Computed values

| Compound | System | Method | Remark | Mean segregation energy per solute atom from the most favorable site in bulk Mo, negative if bound [eV] |
|---|---|---|---|---|
| C-doped bcc Mo Σ75 (3 -4 0)/(2 -11 10) 52.2° asymmetric GB | energetically lowest configuration sampled, 1.34 solute atoms per square nanometre | RPBE | not checked against measurements | -2.04 |